crystal  system  method  remark  result
dissociation of adsorbed Ni(CH2CHCH) into adsorbed Ni and adsorbed CH2CHCH on the Al-terminated Ni2Al3(10-11) surface  -  r²SCAN+rVV10//rev-vdW-DF2  the same calculation in rev-vdW-DF2 missed its lab check  intrinsic activation energy of the surface step, from the adsorbed reactant 0.60 eV
O diffusion along the Σ19 (116)[1-10] symmetric tilt grain boundary in bcc W  -  r2SCAN meta-GGA  this method missed its lab check  Em(O_i) along [1-10] 1.12 eV; Em(O_i) along [33-1] 3.54 eV
an O vacancy holding one H in amorphous In-Si-Zn oxide (In:Si:Zn = 3:1:2)  Fermi level at the conduction band minimum, against ½O2 and ½H2  DD-PBE0  a learned potential made the glass; not checked against measurements; some of its traps are shallow in r2SCAN, and may ionise in a larger cell; at some sites another trap is over 1 eV lower  σ of the defect formation energy E^f over all sampled sites for q = -1 0.48 eV
single Pt adatom on monolayer h-BN under 1.5% of biaxial tension  -  transition-state theory on HSE06//r²SCAN+rVV10 with r²SCAN+rVV10's prefactor  the same calculation in r2SCAN+rVV10 missed its lab check on barriers  adatom hop rate per path along the easy diffusion direction at 25 °C 1.7 s⁻¹; adatom hop rate per path along the easy diffusion direction at 100 °C 440 s⁻¹; adatom hop rate per path along the easy diffusion direction at 250 °C 250000 s⁻¹; adatom hop rate per path along the easy diffusion direction at 400 °C 8.3e+06 s⁻¹
bare InAs(110)  band of the C-H stretch of CH3 bonded to N (the higher in wavenumber of 2 such; 2 modes per cell) at the reacting site after the step SiMe3(NMe2) → SiMe3* + NMe2*, 1.6 nm² cell  r²SCAN+rVV10  not checked against measurements; the product may have lower forms  per-cell infrared absorption intensity for light polarized normal to the surface 87 km/mol
amorphous multicomponent oxide with In, Ga and Zn cations in a mole ratio of 3:1:1  H atom (neighbours Zn at 1.60 Å (which has 3 O), In at 2.25 Å (4 O); nearest O at 2.68 and 2.77 Å) at an O vacancy holding one H (charge -1; as H on metal; the missing O was bonded to 2 In and 2 Zn; nearest metals Zn at 1.7 Å, In at 2.2 Å, Zn at 2.3 Å, In at 2.6 Å and Zn at 3.7 Å)  HSE06 on r²SCAN geometries  such values missed their lab check, which had only other elements; a learned potential made the glass; it may ionize in a larger cell; metals trap two of the electrons, and in HSE06 such forms are almost never as stable as charge +1  ²H quadrupole coupling constant C_Q 0.073 MHz; electric field gradient asymmetry parameter 0.05
amorphous In-Zn-O with In:Zn = 1:5  Zn atom (bonded to 4 O; 3.31 Å from the defect) at an O vacancy holding one H (charge -1; as H on metal; the missing O was bonded to 1 In and 3 Zn; nearest metals Zn at 1.9 Å, Zn at 2.0 Å, Zn at 2.1 Å, In at 2.6 Å and Zn at 3.1 Å)  HSE06 on r²SCAN geometries  such values missed their lab check; a learned potential made the glass; metals trap two of the electrons, and in HSE06 such forms are almost never as stable as charge +1  electric quadrupole interaction constant C_Q(⁶⁷Zn) 9.0 MHz
hydroxylated (101) face of α-cristobalite (SiO2) bearing 4.9 Q³ silanols per nm²  etch step (*CH2)Si(CH3)3 + HCl(g) → *CH3 + SiCl(CH3)3(g) (HCl breaking the last Si-C back bond), A_cell = 1.63 nm²  r²SCAN+rVV10  not checked against measurements  reactant adsorption energy (negative if bound) -0.32 eV; reaction energy from separated reactants to separated products -0.91 eV; ΔE_rxn (separated reactants → separated products, best site found) -0.97 eV; reaction energy from separated reactants to adsorbed products -1.51 eV; energy required to desorb the volatile reaction product 0.60 eV
cleavage of the Si–Si bond in the Si cluster model Si(SiH3)F2-SiH3 by aqueous OH⁻  2 extra explicit H2O, [etchant] = 1 M, associative pathway  r²SCAN-D4/SMD//B3LYP-D4  this method missed its lab check  ΔGRC relative to isolated reactants (T = 25 °C) 33.4 kJ mol⁻¹; ΔG for forming the first intermediate, an adduct, from the separate reactants at 25 °C -63.6 kJ mol⁻¹; ΔG(separated reactants → TS2) for Si–Si bond cleavage at 25 °C -23.1 kJ mol⁻¹; relative Gibbs energy ΔG of INT2 (bond cleaved, incoming group bound to the central atom, 25 °C, separated reactants as zero) -38.6 kJ mol⁻¹; ΔG(TS3, H transfer) vs. separated reactants at 25 °C -39.3 kJ mol⁻¹; free energy of the product complex with respect to the isolated reactants at 25 °C -169.7 kJ mol⁻¹
the second transition state in the aqueous cleavage of the Si-N bond of Si(CH3)2(NH2)-NHSiH3 (a cluster model of SiCN) by water (helped by NH3)  3 further explicit waters, etchant at 1 mol/L, associative path; at this point: Si-N breaks and 2 H transfers  B3LYP-D4/C-PCM  -  interatomic distance r(Si-N) for the bond to the departing group 1.979 angstrom; imaginary frequency (absolute value) 1030 1/cm
amorphous Ga-Zn-O with Ga:Zn = 1:2  Zn atom (neighbours O at 1.99, 2.00 and 2.02 Å; H at 1.61 Å; nearest metal Zn at 2.70 Å; 1.61 Å from the defect) at interstitial H (charge -1; as H on metal; nearest metals Zn at 1.6 Å, Zn at 1.7 Å, Zn at 2.9 Å, Zn at 3.1 Å and Ga at 3.2 Å)  r2SCAN meta-GGA  such values missed their lab check; a learned potential made the glass; usually not the lowest form at this charge  electric quadrupole interaction constant C_Q(⁶⁷Zn) 16.1 MHz; electric field gradient asymmetry parameter 0.70
H-covered Si(001)-2×1  reaction CH3(g) + H* → CH4(g) (abstraction by a radical) at a surface Ge atom next to Si, 2.36 nm² cell  r²SCAN+rVV10  this method missed its lab check on barriers  E_act (adsorbed reactants → TS) 0.03 eV; transition state energy ETS referenced to the non-interacting reactants -0.08 eV; Ea,rev (from adsorbed products) 1.51 eV; maximum rise in energy from any state to a later one on the full reaction and desorption profile 0.13 eV